Computed values

* Ta2O5(010) (Pmmn), 6.5 Å thick film: vdW-DF IP 5.42 eV
* rutile GeO2(100) (P42/mnm), 4.4 Å thick film: PBEsol IP 8.61 eV
* Mo4Se5S3 (Cm), nanosheet, number of layers: 2: r2SCAN+D3(BJ) (remark: doubtful) IP 5.25 eV
* Al5P3As2(11-20) (R3m), 3.9 Å thick film: HSE06 IP 6.36 eV
* MgBrI (P3m1), nanosheet, number of layers: 3: PBE+D3(BJ) (remark: doubtful) IP 6.20 eV
* SrCl2(010) (Pnnm), 13.3 Å thick film: HSE06@PBE IP 8.56 eV
* Cd2HgSeTe2 (P3m1), (11-20) surface, 6.7 Å film: PBEsol IP 5.22 eV
* BiSbTe3, nanosheet: PBE IP 5.20 eV